Calculated properties

formula, space group, case, method, result
Chevrel-phase KMo₆S₈, -, -, MS0, density of states within about 0.4 eV of the Fermi level 0.566 states/eV per atom
LaPd₂Al₄Si, "P4/nmm, #129", "Li_Pd defect (5-fold site), substitution level 1/8", PBEsol, density of states within about 0.4 eV of the Fermi level 0.358 states/eV per atom
TaNbCo4, P-6m2, "neutral Co vacancy (site 3 of 3), 36-atom cell", r2SCAN, density of states within about 0.4 eV of the Fermi level 1.150 states/eV per atom; spin polarisation near the Fermi level -14.44 %; net spin moment of the cell 41.98 μB; largest spin moment on one atom 1.804 μB
HfSeTe, "P1, #1", "neutral Vac_Hf defect (site 1 of 5), periodic cell with 30 atoms", r2SCAN, density of states within about 0.4 eV of the Fermi level 0.277 states/eV per atom
MgWRh₆, "P4/mmm, #123", "Al_Mg defect, substitution level 1/4", PBEsol, density of states within about 0.4 eV of the Fermi level 0.817 states/eV per atom
Sc₃ZrGe₂C₂, "P3m1, #156", -, rev-vdW-DF2, density of states within about 0.4 eV of the Fermi level 0.300 states/eV per atom
V₇Rh, "Im3̄m, #229", "Ru_Rh defect, substitution level 1/4", HSEsol, density of states within about 0.4 eV of the Fermi level 0.921 states/eV per atom
Mo₃RuCo₂Si₃, "P3m1, #156", -, mBEEF, density of states within about 0.4 eV of the Fermi level 0.527 states/eV per atom